crystal & symmetry & theory & remark & longitudinal sound velocity v_l (polycrystalline) [km/s] & polycrystalline transverse sound velocity [km/s] & elastic-constant Debye temperature T_D [K] \\
\hline
Li3YSc2S3Te3 & No. 157 & DFT-PBEsol & - & 4.014 & 1.918 & 222.5 \\
Ti2MoAu & No. 225 & MACE-MPA-0 (machine-learned potential) & - & 5.114 & 2.290 & 304.2 \\
LiPd2H & No. 227 & DFT-PBEsol & - & 4.040 & 1.428 & 196.5 \\
VMo & No. 227 & PET-OMAD-S (machine-learned potential) & - & 5.804 & 2.564 & 356.7 \\
BaSrMg4Cu4 & No. 65 & DFT-PBEsol & - & 3.927 & 1.992 & 236.9 \\
TiPd7 & Fm-3m & GFN1-xTB (tight binding) & - & 4.337 & 1.927 & 259.7 \\
AgAu2Cu5 & Cmmm & DFT-PBEsol & - & 4.239 & 1.954 & 275.3 \\
PtInSi & F-43m & PET-MAD-S 1.6 (machine-learned potential) & - & 3.874 & 1.451 & 183.6 \\
Ga4AlAs2N3 & No. 1 & DFT-PBEsol & - & 6.211 & 3.511 & 472.9 \\
Co2B & C2/m & DFT-PBEsol & - & 6.968 & 3.430 & 560.7 \\
MnNi4 & No. 71 & DFT-PBEsol & - & 5.665 & 3.248 & 488.5 \\
ZrCo5 & No. 216 & EAM (force field) & - & 5.606 & 2.750 & 395.3 \\
LiBa2NbO6 & Fm-3m & SOGGA & - & 4.760 & 2.360 & 332.1 \\
La4O2TeS3 & No. 8 & DFT-PBEsol & - & 4.421 & 2.175 & 255.1 \\
Ta2MnFeRu4 & I4/mmm & HSE12s & - & 5.835 & 3.223 & 436.9 \\
K2AuI & No. 225 & SevenNet-l3i5 (machine-learned potential) & - & 2.166 & 0.924 & 92.33 \\
La2In2Si3Ge & P3m1 & DFT-PBEsol & - & 4.325 & 2.279 & 265.6 \\
Ga2AlAs3 & No. 21 & DFT-PBEsol & - & 5.144 & 2.962 & 345.7 \\
HfPdCu4 & No. 216 & PET-OMat-S (machine-learned potential) & - & 4.563 & 2.290 & 320.2 \\
VCu5 & No. 65 & DFT-PBEsol & not the ground state & 5.218 & 2.531 & 371.6 \\
half-Heusler LaPtBi & F-43m & DFT (r2SCAN) & - & 3.492 & 1.803 & 198.4 \\
Zr8FeNi3 & No. 89 & DFT-PBEsol & - & 4.662 & 1.872 & 242.1 \\
Ti3NbB4 & No. 8 & hybrid DFT (HSE06) & - & 9.884 & 6.322 & 939.8 \\
TiOs2Sn & Fm-3m & SevenNet-l3i5 (machine-learned potential) & - & 4.536 & 1.460 & 196.2 \\